Calculated properties

Co3 F5 O1 (Amm2, #38) was studied in r2SCAN+U shifted to the HSE06 gap, where its long-wavelength refractive index equals 1.80, its clamped-ion dielectric permittivity ε(∞) equals 3.25, its index of refraction at 589 nm equals 1.91, its Δn (long-wavelength limit) equals 0.449, its double refraction for 589 nm light equals 0.628 and its energy at which direct absorption first reaches 1 per micrometre equals 2.86 eV.
Within r2SCAN meta-GGA, V (vanadium) (Pmma, #51) is found to have a per-atom electron population of the occupied V(3d) states of 4.0 and an occupied V 3d band center relative to the Fermi level of -1.47 eV.
MoP (I41md) was studied in r2SCAN meta-GGA, where its CIELAB lightness equals 76, its CIELAB a* (+ red, − green) equals -1, its yellowness (b*) equals 0.00 and its chroma C* equals 1.
Within r2SCAN+rVV10, Ce1 Sc1 Te4 Tl2 (P2/m, #10) is found to have a separation of the two highest valence bands in the VBM spin channel of 0.05 eV.
Within r2SCAN shifted to the HSE06 gap, F3 K2 O2 V1 (Pnma, #62) is found to have a refractive index along the a axis at 589 nm of 1.66, a refractive index at 589 nm for light polarized along b of 1.87 and a refractive index along the c axis at 589 nm of 1.60.
ordered Sc₅As₁.₅P₁.₅ (P6̄2m, #189) was studied in r2SCAN meta-GGA, where its density of states at the Fermi level equals 0.67 per eV per atom.
In1 Mn8 Ti3 (Cm, #8) was studied in r2SCAN meta-GGA, where its Fermi-level DOS projected onto Ti 3d orbitals (per eV per Ti atom) equals 0.76, its Fermi-level DOS projected onto Mn 3d orbitals (per eV per Mn atom) equals 0.44, its Fermi-level DOS projected onto In 5s orbitals (per eV per In atom) equals 0.019 and its Fermi-level DOS projected onto In 5p orbitals (per eV per In atom) equals 0.19.
Hf4 N3 Zn1 (P6₃/mmc, #194) was studied in r2SCAN meta-GGA, where its volume-normalised absorption cross-section of a small spherical particle in water over 400–700 nm equals 21 μm²/μm³ and its volume-normalised absorption cross-section of a small spherical particle in water over 700–1350 nm equals 3.9 μm²/μm³.
Within r2SCAN meta-GGA, Ge2 Rh3 Sr1 (P6/mmm, #191) is found to have a daylight transmittance of a 10 nm film of 30 %, a spectral width of the indefinite-permittivity range of 0.00 eV and an average interband contribution to Im(ε) in the 800–2500 nm range of 18.
La3 Rh4 Zn4 (Immm, #71) was studied in r2SCAN meta-GGA, where its elastic stiffness C44 equals 19.5 GPa, its elastic stiffness C55 equals 7.5 GPa and its elastic stiffness C66 equals 45.6 GPa.
Y2Pd2In (Cmmm) was studied in r2SCAN meta-GGA, where its CIELAB lightness equals 75, its CIELAB a* (+ red, − green) equals 6, its yellowness (b*) equals 6 and its chroma C* equals 9.
Mg1 Ni2 Ta1 (P4/mmm, #123) was studied in r2SCAN meta-GGA, where its mean Bader basin volume V_Bader of Ta equals 14.3 Å³, its mean Bader basin volume V_Bader of Ni equals 17.9 Å³ and its mean Bader basin volume V_Bader of Mg equals 5.5 Å³.